Computed values

orthorhombic In2Ga2SeTe3 [Fmm2], +3.6% shear strain between [010] and [100] by DFT (PBE) => energy relative to the unstrained cell 1.648 meV/atom, shear stress 0.484 GPa
Hf5Nb3N8 [P2/m], -1.5% uniaxial strain along [100] by PET-OMAD-S (machine-learned potential) => energy relative to the unstrained cell 2.474 meV/atom, uniaxial stress, positive in tension -4.768 GPa
anti-CdCl2-type Cs2O [R-3m], -1.2% biaxial strain in the (0001) plane by DFT (PBEsol) => energy relative to the unstrained cell 0.891 meV/atom, mean in-plane stress, positive in tension -0.360 GPa
monoclinic SnSi2O6 [C2/c], -0.5% biaxial strain in the (100) plane by rigid-ion Morse (force field) => energy relative to the unstrained cell 0.513 meV/atom, mean in-plane stress, positive in tension -1.357 GPa